Within r²SCAN, the (100) facet of Ti-Zn-Ga compound Ti4Zn3Ga (Pmmm, No. 47) is found to have a surface energy per unit area of 2.08 J m-2.